Calculated properties

## hexagonal Sc3P2S in P63/mmc
DFT (r2SCAN) results
modulus of elasticity in shear: 71 GPa
Young's modulus (Y): 173 GPa

## rhombohedral MgAgLuTe3 in R3m
hybrid DFT (HSE06) results
calculated minimum vertical gap between the valence and conduction bands: 2.64 eV

## monoclinic PtGeO4 in P2/m, temperature: 300
DFT (r2SCAN) results
phonon thermal conductivity κph in the direction where it is highest, from the Boltzmann equation with r2SCAN at 300 K: 46.99 W/(m K)
lattice contribution to the thermal conductivity at 300 K (directional average, single isotope per element, r2SCAN + BTE): 32.84 W/(m K)
4-phonon to total scattering rate ratio for heat-carrying modes (phonon BTE, r2SCAN, 300 K): 13.0 %
cutoff MFP giving half of the total lattice thermal conductivity at 300 K by the BTE with the r2SCAN meta-GGA: 62.1 nm
phononic thermal conductivity κph parallel to the crystallographic a axis at 300 K from the BTE at the r2SCAN level: 23.89 W/(m K)
phonon thermal conductivity along b at 300 K from r²SCAN Boltzmann transport calculations: 46.99 W/(m K)

## ScGeSbTe4 in Pnma
derived from AMSET without the carriers' screening of phonons (r2SCAN's bands fitted to HSE06's, with spin-orbit coupling), and from the phonons' Boltzmann equation (r2SCAN+rVV10) results
peak p-type ZT at 900 K with the lattice thermal conductivity scaled from 300 K: 0.9

## hexagonal SnAlSr in P63/mmc
DFT (r2SCAN) results
modulus of elasticity in shear: 31 GPa
Young's modulus (Y): 74 GPa

## rhombohedral Mo7WK7O24 in R3m
DFT (r2SCAN) results
calculated density: 5.29 g/cm^3
energy relative to the most stable decomposition products: 10 meV per atom
E_coh: 5.35 eV/atom
electronic density of states at the Fermi level N(EF): 0.23 per eV per atom

## cubic Hf4C3N in Pm-3m
DFT (r2SCAN) results
middle principal plasma frequency normalised by the highest: 1
flat-surface solar absorptance: 53 %
T_vis (daylight, 200 nm thick film): 0.00 %
LSPR quality factor −ε′/ε″ (λ = 555 nm): 0.00
spectral reflectance at 555 nm: 33 %
reflectance difference between polarizations at 555 nm: 0 points

## TiTa4N6 in P6322, (11-20) surface
DFT-PBEsol results
workfunction: 3.86 eV

## monoclinic OsAs2P2 in P21/c, wavelength: 980, thickness: 1000, diameter: 20, bias: 1, gap: HSE06, bands: hse06
HSE06, with r2SCAN's spin-orbit correction results
calculated band gap energy Eg of the photodiode material: 0.77 eV

## Hf3SiO8 in I-42m
DFT (r2SCAN) results
static dielectric constant ε0: 19.8

## Ge13Se3 in Cmcm, (010) surface
DFT (r2SCAN) results
valence band maximum below the vacuum level: 4.59 eV

## orthorhombic Sn4CuNi4Ti3Sc2Sb in Imm2
hybrid DFT (HSE06) results
calculated minimum vertical gap between the valence and conduction bands: 0.56 eV